Calculated properties

When layered perovskite Sr2MoO4 in I4/mmm (+2.4% uniaxial strain along [110]) is calculated with GGA-PBE, the N(E) within ~0.2 eV of EF is 0.384 states/eV per atom.

We ran GGA-PBEsol on InGa₂AsSb₂ in #156 and found that its N(E) within ~0.2 eV of EF is 0.075 states/eV per atom.

We ran DFT-LDA on TiCu in P4/mmm (remark: doubtful) and found that its N(E) within ~0.2 eV of EF is 1.633 states/eV per atom and its spin polarization near EF is -0.15 %.

When Ta₂CSi in #26 is calculated with RPBE, the N(E) within ~0.2 eV of EF is 0.322 states/eV per atom.

When Pb2ZrRuO6 in P4/mmm is calculated with r²SCAN, the N(E) within ~0.2 eV of EF is 0.231 states/eV per atom, the spin polarization near EF is -90.99 % and the largest local magnetic moment (spin contribution) is 1.434 μ_B.

When TiAl2 in Cmmm (-1% uniaxial strain along [010]) is calculated with GGA-PBEsol, the N(E) within ~0.2 eV of EF is 0.449 states/eV per atom.

When In2NP in P-6m2 is calculated with PBE+D3(BJ) (remark: doubtful), the N(E) within ~0.2 eV of EF is 0.185 states/eV per atom.

We ran GGA-PBE on LaNiLi in #189 (-1.2% uniaxial strain along [0001]) and found that its N(E) within ~0.2 eV of EF is 0.629 states/eV per atom, its elastic strain energy is 0.516 meV atom⁻¹ and its σ (uniaxial, tension positive) is -0.573 GPa.